Simulation summary

formula & space group & case & method & remark & mean electron mass [m_e] \\
\hline
CsRbZrF6 & P-3m1 & [1-100] axis strained by +1.5%, remaining dimensions unchanged & DFT-r2SCAN & - & 4.20 \\
SnSi5 & P21/m & (001) biaxial strain, ε = +2% & DFT-r2SCAN & - & 0.32 \\
TaVO5 & P21/m & at p = 3 GPa & DFT-PBEsol & doubtful & 5.08 \\
SnCaHf2O6 & Amm2 & - & DFT-r2SCAN & - & 0.84 \\
CdMgSSe & Pmm2 & - & DFT-r2SCAN & - & 0.20 \\
GaAlPSb & R3m & - & DFT-PBE & doubtful: the gap is so narrow that the bands may be inverted & 0.14 \\
MnBr2 & C2/m & (001) in-plane biaxial strain of +1.6%, no out-of-plane cell relaxation & DFT (LDA) & doubtful & 2.07 \\
InGaN2 & P3m1 & +1% uniaxial strain along [0001], other dimensions held & GLLB-SC & - & 0.09 \\
AgLi7O4 & Cm & - & LAK & - & 0.76 \\
rorisite (CaFCl) & - & - & DFT-PBE & - & 0.71 \\
YScGaN3 & P3m1 & - & DFT-PBE & - & 0.37 \\
K2OsH5Br & I4mm & - & RPBE & not the ground state; doubtful & 3.00 \\